[GLLB-SC] Ga2O3 [Pbcn]: computed band gap Eg = 4.68 eV [lab value: Ga2O3 (β): band gap = 4.6 eV (bulk sample, REELS)]
[SOGGA] PdIn [Pm-3m], +1.5% uniaxial strain along [111]: computed band gap Eg = 0.00 eV [lab value: unstrained PdIn (B2, Pm-3m): band gap = 0 eV (a metal, no gap)]